NbSiAs (space group P4/nmm) / r²SCAN+rVV10 / total magnetic moment per atom 0.00 μB/atom
MgAl2S4 (space group I-4, No. 82) / r2SCAN meta-GGA / total magnetic moment per atom 0.00 μB/atom
Mn3ZnAl4 (space group P4/nmm, No. 129) / r2SCAN meta-GGA (remark: the magnetic order is undecided) / total magnetic moment per atom 0.00 μB/atom
Ta3BS (space group Cmcm, No. 63) / r²SCAN+rVV10 / total magnetic moment per atom 0.00 μB/atom
ZrCuGe2 (space group P4/nmm, No. 129) / r2SCAN meta-GGA / total magnetic moment per atom 0.00 μB/atom
cubic Laves phase TbAl2 / BEEF-vdW (remark: 4f moments left out) / total magnetic moment per atom 0.00 μB/atom; vs expt.: saturation moment per atom = 2.87 μB
CaMgSi (space group P4/nmm, No. 129) / r2SCAN meta-GGA / total magnetic moment per atom 0.00 μB/atom
Sr2ThC6 (space group P21/c, No. 14) / r²SCAN+rVV10 / total magnetic moment per atom 0.00 μB/atom
L12 La3In (space group Pm-3m, No. 221) / r2SCAN meta-GGA (remark: the magnetic order is undecided) / total magnetic moment per atom 0.24 μB/atom
AlOBr (space group Pmmn, No. 59) / r²SCAN+D4 / total magnetic moment per atom 0.00 μB/atom
BaIn2GeTe6 (space group I422, No. 97) / r²SCAN+rVV10 / total magnetic moment per atom 0.00 μB/atom
MgPdAs (space group Pnma) / DFT (PBE) / total magnetic moment per atom 0.00 μB/atom
Cu7Zn4S8 (space group Cm, No. 8) / r2SCAN meta-GGA / total magnetic moment per atom 0.00 μB/atom
filled skutterudite PrFe4P12 / r2SCAN meta-GGA (remark: 4f moments left out) / total magnetic moment per atom 0.00 μB/atom
ThOTe (space group P4/nmm, No. 129) / r2SCAN meta-GGA / total magnetic moment per atom 0.00 μB/atom
K2ZnGeS4 (space group I-4, No. 82) / r²SCAN+rVV10 / total magnetic moment per atom 0.00 μB/atom
Ba2Ni3 (space group P-3m1, No. 164) / DFT (PBEsol) / total magnetic moment per atom 0.00 μB/atom
YBi2HO4 (space group P4/mmm, No. 123) / r2SCAN meta-GGA / total magnetic moment per atom 0.00 μB/atom
ScInSb2O8 (space group C2/c, No. 15) / r2SCAN meta-GGA / total magnetic moment per atom 0.00 μB/atom
Yb2Pd2Cd (space group P4/mbm, No. 127) / r²SCAN+rVV10 (remark: the magnetic order is undecided) / total magnetic moment per atom 0.11 μB/atom
ErSeI (space group Pmmn, No. 59) / rev-vdW-DF2 (remark: 4f moments left out) / total magnetic moment per atom 0.00 μB/atom
Tb5Ni2Sb (space group I4/mcm, No. 140) / r2SCAN meta-GGA (remark: 4f moments left out) / total magnetic moment per atom 0.00 μB/atom
Lu2ScGa5O12 (space group I41/acd) / r2SCAN meta-GGA / total magnetic moment per atom 0.00 μB/atom
ErScRu2 (space group P4/mmm) / DFT (PBEsol) (remark: 4f moments left out) / total magnetic moment per atom 0.00 μB/atom
Ti3Ge3Sb2S (space group Cmme, No. 67) / r2SCAN meta-GGA / total magnetic moment per atom 0.00 μB/atom
Pb9Te10 (space group R-3m, No. 166) / r2SCAN meta-GGA / total magnetic moment per atom 0.00 μB/atom
Ta6Bi (space group P4/nmm, No. 129) / r²SCAN+rVV10 / total magnetic moment per atom 0.00 μB/atom
CaLaTeI3 (space group P21/m, No. 11) / r²SCAN+rVV10 / total magnetic moment per atom 0.00 μB/atom
AgNbSe3 (space group Cmcm) / r²SCAN+rVV10 / total magnetic moment per atom 0.00 μB/atom
NiRhGe (space group P-62m, No. 189) / r2SCAN meta-GGA / total magnetic moment per atom 0.00 μB/atom
WOSe3 (space group P2/c) / r²SCAN+rVV10 / total magnetic moment per atom 0.00 μB/atom
corundum-type Rh2O3 / r2SCAN meta-GGA / total magnetic moment per atom 0.00 μB/atom